Calculated properties

(0001) CaPd2Au3 surface (No. 191) by the study of adsorption in the RPA (on RPBE's orbitals and structures) → E_top − E_other for CO (RPA, most favorable other site) 0.09 eV
(1 1 0) B2 PdAl surface (No. 221) by the study of adsorption in the RPA (on RPBE's orbitals and structures) → E_top − E_other for CO (RPA, most favorable other site) -0.22 eV
Pd5B2 (C2/c), (100) surface by the study of adsorption in the RPA (on RPBE's orbitals and structures) → E_top − E_other for CO (RPA, most favorable other site) -0.07 eV
(11-21) ErIr3B2 surface (No. 191) by the study of adsorption in the RPA (on RPBE's orbitals and structures) → E_top − E_other for CO (RPA, most favorable other site) 0.17 eV
TiGaSi (Cmcm), (010) surface by the study of adsorption in the RPA (on RPBE's orbitals and structures) → E_top − E_other for CO (RPA, most favorable other site) 0.03 eV
(1 1 2) ThRuSi3 surface (No. 107), sites: 2 by the study of adsorption in the RPA (on RPBE's orbitals and structures) → E_top − E_other for CO (RPA, most favorable other site) 0.03 eV
(0001) Ir2B surface (No. 194) by the study of adsorption in the RPA (on RPBE's orbitals and structures) → E_top − E_other for CO (RPA, most favorable other site) -0.58 eV
(0 0 1) NbRh surface (No. 51) by the study of adsorption in the RPA (on RPBE's orbitals and structures) → E_top − E_other for CO (RPA, most favorable other site) -0.11 eV
Sc2PtSi3 (Fmmm), (111) surface by the study of adsorption in the RPA (on RPBE's orbitals and structures) → E_top − E_other for CO (RPA, most favorable other site) -0.16 eV
SrNiAl2 (Cmcm), (111) surface by the study of adsorption in the RPA (on RPBE's orbitals and structures) → E_top − E_other for CO (RPA, most favorable other site) 0.02 eV
β1-NiZn (P4/mmm), (101) surface by the study of adsorption in the RPA (on RPBE's orbitals and structures) → E_top − E_other for CO (RPA, most favorable other site) -0.05 eV
(0001) Nb2CAs MAX phase surface (No. 194) by the study of adsorption in the RPA (on RPBE's orbitals and structures) → E_top − E_other for CO (RPA, most favorable other site) 0.35 eV
TaRu3 (Pm-3m), (111) surface by the study of adsorption in the RPA (on RPBE's orbitals and structures) → E_top − E_other for CO (RPA, most favorable other site) 0.11 eV
(0001) Pt3Ag2 surface (No. 166) by the study of adsorption in the RPA (on RPBE's orbitals and structures) → E_top − E_other for CO (RPA, most favorable other site) 0.42 eV, RPA energy of H at the top site relative to its most stable non-top site 0.45 eV
Ta5Si3N (P63/mcm), (10-10) surface by the study of adsorption in the RPA (on RPBE's orbitals and structures) → E_top − E_other for CO (RPA, most favorable other site) 0.52 eV
(1 1 1) Pt6CuSn surface (No. 225) by the study of adsorption in the RPA (on RPBE's orbitals and structures) → E_top − E_other for CO (RPA, most favorable other site) 0.03 eV, RPA energy of H at the top site relative to its most stable non-top site 0.11 eV
HfRh2Au (P4/mmm), (111) surface by the study of adsorption in the RPA (on RPBE's orbitals and structures) → E_top − E_other for CO (RPA, most favorable other site) 0.07 eV
(1 1 1) VNi2Ir surface (No. 123) by the study of adsorption in the RPA (on RPBE's orbitals and structures) → E_top − E_other for CO (RPA, most favorable other site) -0.20 eV
LaNiRuGe2 (I-4m2), (001) surface by the study of adsorption in the RPA (on RPBE's orbitals and structures) → E_top − E_other for CO (RPA, most favorable other site) -0.14 eV
(1 1 0) Ru2BeGe surface (No. 225) by the study of adsorption in the RPA (on RPBE's orbitals and structures) → E_top − E_other for CO (RPA, most favorable other site) -0.10 eV
(0 0 1) BaRuP surface (No. 129) by the study of adsorption in the RPA (on RPBE's orbitals and structures) → E_top − E_other for CO (RPA, most favorable other site) 0.48 eV
(0 1 0) Tm2Ni2Pb surface (No. 65) by the study of adsorption in the RPA (on RPBE's orbitals and structures) → E_top − E_other for CO (RPA, most favorable other site) 0.33 eV
(0 0 1) Ru2Be2Al surface (No. 139), sites: 2 by the study of adsorption in the RPA (on RPBE's orbitals and structures) → E_top − E_other for CO (RPA, most favorable other site) -0.44 eV
(0 1 0) Rh2CuZn3 surface (No. 65) by the study of adsorption in the RPA (on RPBE's orbitals and structures) → E_top − E_other for CO (RPA, most favorable other site) -0.33 eV